First-principles data

formula  symmetry  method  result
BaLa2MgCo  P4/mmm  DFT-r2SCAN  lightness in the CIE L*a*b* color space 79; colour parameter a* 1; color parameter b* -2; chroma C* 2
La2Mg15Ag2  R-3m  DFT-r2SCAN  average volume per atom 23.8 A^3/atom
CaLa2HfP4  P2/m  DFT-r2SCAN  shear modulus 52.3 GPa; tensile modulus 130 GPa; Poisson's ratio ν 0.24; density 5.34 g/cm^3; bulk modulus B 82.6 GPa; universal anisotropy factor A_U 0.52
V6GaSb  Amm2  DFT-r2SCAN  total m_s (with SOC) 0.88 μB per formula unit